Computed values

Calculations on atomic H adsorbed on Mo(110) precovered with 1.7 PhEt per nm² (1.75 nm² cell, PhEt: ethylbenzene) with RPBE//rev-vdW-DF2 (remark: the same calculation in rev-vdW-DF2 missed its lab check on clean surfaces; the search may have missed a lower arrangement of the layer; the clean surface's cell may differ in width) yield a shift in adsorption energy vs. the clean surface (positive if weaker) of 0.03 eV.
With optB88-vdW//rev-vdW-DF2, we obtain for H<sub>2</sub> adsorbed on Ru(0001) in the presence of 1.9 preadsorbed ethylbenzene molecules per nm² (1.59 nm² cell, PhEt: ethylbenzene) (remark: the same calculation in rev-vdW-DF2 missed its lab check on clean surfaces; an adsorbed state may be short-lived; it may split as it lands; the clean surface's cell may differ in width) a shift in adsorption energy vs. the clean surface (positive if weaker) of 0.11 eV.